Simulation summary

We ran DFT-r2SCAN on the (100) face of tetragonal NaGa4 in I4/mmm (4.2 Å slab) (remark: doubtful) and found that its density of electronic states g(E) within roughly 0.2 eV on either side of the Fermi level is 0.267 states/eV per atom. When the (10-11) face of rhombohedral tetraindium tritelluride in R-3m (7.4 Å slab) is calculated with DFT-r2SCAN (remark: doubtful), the density of electronic states g(E) within roughly 0.2 eV on either side of the Fermi level is 0.247 states/eV per atom. We ran DFT-PBE on hexagonal BaPtSb in P-6m2 and found that its density of electronic states g(E) within roughly 0.2 eV on either side of the Fermi level is 0.647 states/eV per atom. When the (110) surface of rock-salt TiC in Fm-3m (19.9 Å film) is calculated with DFT-PBEsol, the density of electronic states g(E) within roughly 0.2 eV on either side of the Fermi level is 0.266 states/eV per atom. When NiCuAl2 in P4/mmm is calculated with DFT-PBEsol, the density of electronic states g(E) within roughly 0.2 eV on either side of the Fermi level is 0.229 states/eV per atom. When orthorhombic CoNiGeSi in Pmn21 is calculated with DFT-PBE, the density of electronic states g(E) within roughly 0.2 eV on either side of the Fermi level is 0.363 states/eV per atom. When the (010) face of monoclinic Fe2Ni3Al5 in C2/m (5.9 Å slab) is calculated with DFT-PBE (remark: doubtful), the density of electronic states g(E) within roughly 0.2 eV on either side of the Fermi level is 0.856 states/eV per atom. We ran AM05 on a (010) thin film of titanium monosilicide (about 7 Å thick, with copper in place of the outermost silicon) and found that its density of electronic states g(E) within roughly 0.2 eV on either side of the Fermi level is 1.090 states/eV per atom and its largest local magnetic moment (spin contribution) is 0.004 μB. We ran DFT-PBE on the (11-20) face of rhombohedral TiHfCN in R3m (6.3 Å slab) (remark: doubtful) and found that its density of electronic states g(E) within roughly 0.2 eV on either side of the Fermi level is 0.431 states/eV per atom. We ran DFT (LDA) on tetragonal TiNbRu2 in P4/mmm and found that its density of electronic states g(E) within roughly 0.2 eV on either side of the Fermi level is 0.808 states/eV per atom and its mean magnitude of the group velocity on the Fermi surface is 3.363 10⁵ m/s. When a (111) thin film of Fe3Ge (about 8 Å thick, with platinum in place of the outermost iron) is calculated with DFT-PBE, the density of electronic states g(E) within roughly 0.2 eV on either side of the Fermi level is 0.651 states/eV per atom, the near-EF spin polarization is -70.21 % and the largest local magnetic moment (spin contribution) is 2.286 μB. We ran DFT-PBE on the (10-10) face of trigonal AuAgSn2 in P-3m1 (7.4 Å slab) and found that its density of electronic states g(E) within roughly 0.2 eV on either side of the Fermi level is 0.561 states/eV per atom.